{"compound": "surface reaction PH(ads) → H(ads) + P(ads) on Al-terminated NiAl(100)", "method": "rev-vdW-DF2", "P-H separation at the saddle point for the dissociating bond [Å]": 1.60, "magnitude of the imaginary frequency at the transition state in the rigid-slab approximation [cm^-1]": 57, "Bader charge on the adsorbate in the transition state (net) [e]": -1.53, "ZPE(TS) − ZPE(reactant state) [eV]": -0.07}